Simulation summary

ScNiSi (space group Pnma, No. 62), Hf_Sc, doped with 25% hafnium | PW91+SOC | electronic density of states near the Fermi level (within about 0.4 eV) 0.553 states/eV per atom
Au5Sb (space group R32, No. 155), P_Sb, sublattice concentration 1/4 | rev-vdW-DF2 | electronic density of states near the Fermi level (within about 0.4 eV) 0.310 states/eV per atom
hexagonal Laves phase TaCr2, neutral V_Ta, 36-atom host supercell | DFT (PBEsol) | electronic density of states near the Fermi level (within about 0.4 eV) 0.923 states/eV per atom
RuIr2NiAl4 (space group R-3m, No. 166), Fe_Al (next to 4 Ir, 1 Ni and 3 Ru), doped with 25% iron | LAK | electronic density of states near the Fermi level (within about 0.4 eV) 0.246 states/eV per atom | spin polarization near EF 46.33 % | total spin moment per cell 5.01 Bohr magnetons | largest single-site spin moment (m_max) 3.360 Bohr magnetons